Calculated properties

HfW2 (#194) by r2SCAN => density 16.60 g/cm³, mean distance to the nearest neighbour 2.803 Å, lattice constant a 5.393 Å, lattice constant c 8.678 Å, mean distance from the Hf site to its 16 nearest neighbours 3.179 Å [experimental value: HfW2 (Fd-3m): density 16.8 g/cm³ (approximate)]
Ca3Fe2O6 (#167) by PBEsol => net magnetic moment 0.55 μB per atom
AlGaO3 (#161) by LDA (remark: doubtful: it includes the strain energy of another functional's geometry) => formation energy -2.79 eV per atom
ScAl6BN8 (#156) by SevenNet-l3i5 (machine-learned potential) => volume 10.6 Å³ per atom
chalcopyrite AgGaS2 (#122), +3% [100] uniaxial strain, lateral dimensions fixed by MACE-MPA-0+D3(BJ) (machine-learned potential) => energy relative to the unstrained cell 4.640 meV/atom, uniaxial stress, positive in tension 2.293 GPa
L10 FeAu by HSE06 => transverse speed of sound in a polycrystal 1.195 km/s, elastic Debye temperature 161.3 K
MgAl2GeO6 (P-3m1) by RPA@r2SCAN => formation energy -2.72 eV per atom
RhNi7 (#225), (001)-plane biaxial strain: -2.4% by PBEsol => density of states within about 0.2 eV of the Fermi level 1.690 states/eV per atom, spin polarisation near the Fermi level -59.47 %, largest spin moment on one atom 0.756 μB, magnetocrystalline anisotropy (positive for an easy axis) -0.017 meV/atom, magnetocrystalline anisotropy per volume (positive for an easy axis) -0.255 MJ/m³, orbital moment of the most magnetic element 0.044 μB
SnZrSe2Te2 (#8) by r2SCAN-L => density of states within about 0.2 eV of the Fermi level 0.258 states/eV per atom
ordered CoNiGe0.5Si0.5 (#99) by HISS => net magnetic moment 0.60 μB per atom
CO2 (#136), at 0.5 GPa by HSE06+D3 => calculated band gap 8.35 eV
Mo2VN (#194) by SevenNet-0 (machine-learned potential) => elastic constant C44 14.17 GPa, Poisson's ratio (Hill average) 0.444
UH2O4 (#64) by HSE06 => calculated band gap 3.93 eV
Ti2AlN MAX phase, (11-20)-plane biaxial strain: +1.5% by BLYP => density of states within about 0.2 eV of the Fermi level 0.487 states/eV per atom
C14H8Se2 (#61) by HISS => mean electron effective mass 2.47 electron masses
SrAg2S2 (#141) by SevenNet-0 (machine-learned potential) => formation energy -0.90 eV per atom
ZnAc2O4 (I4/mmm) by PBEsol => mean electron effective mass 0.48 electron masses
Au4Zn2Al (I4/mmm), +1.6% biaxial strain in the (001) plane by AM05 (remark: doubtful: it relaxed to a cell whose proportions differ from the given one's by over 8%) => volume 16.6 Å³ per atom
Zr2TiPd2Ni2As4 (#6) by LDA (remark: doubtful: it includes the strain energy of another functional's geometry) => formation energy -0.84 eV per atom
TlCoCl3 (#194), +−+− spin arrangement by HSE06 => net magnetic moment 0.00 μB per atom
C6H7BrO3 (P1) by r2SCAN+D3(BJ) (remark: doubtful) => hole mass (harmonic mean over directions) 5.536 m_e
In2Ga5P7 (#160) by r2SCAN => volume 21.8 Å³ per atom
CaBrCl (#65) by PBEsol => volume 30.2 Å³ per atom
HfTiNbN3 (#156) by r2SCAN-L => density of states within about 0.2 eV of the Fermi level 0.393 states/eV per atom